DFT results

Task: estimate the LAK on r2SCAN geometries result for heavily doped Ge (Fd-3m) with Al substituting for 1.56% of the host atoms (6.8×10²⁰ cm⁻³) (neutral dopants in a periodic supercell, undoped r2SCAN lattice parameters, without SOC, CBM taken at L) (remark: not checked against measurements).
Answer: doping-induced valence band edge shift (aligned at the host cores) 0.078 eV, Bloch character retained by the valence band edge 98 %, Al contribution to the valence band maximum 1.4 %, doping-induced conduction band edge shift (aligned at the host cores) 0.061 eV, CBM spectral weight 96 % and aluminum character of the conduction band edge 0.4 %